- Cs3GeTe3 [C2/c]: r²SCAN's bands fitted to HSE06's (with spin-orbit coupling) HSE06+SOC band gap of the bands used (negative for band overlap) 1.80 eV
- PbSnPoTe [R3m], temperature: 300, bands: hse06, doping: 20: r²SCAN's bands fitted to HSE06's (with spin-orbit coupling) HSE06+SOC band gap of the bands used (negative for band overlap) -0.09 eV
- PtI<sub>2</sub> [R-3], temperature: 600, bands: hse06, doping: 21: r²SCAN's bands fitted to HSE06's (with spin-orbit coupling) HSE06+SOC band gap of the bands used (negative for band overlap) 1.52 eV
- Sb<sub>2</sub>Te<sub>3</sub> [Pnma], temperature: 600, bands: hse06, doping: 19: r²SCAN's bands fitted to HSE06's (with spin-orbit coupling) HSE06+SOC band gap of the bands used (negative for band overlap) 0.45 eV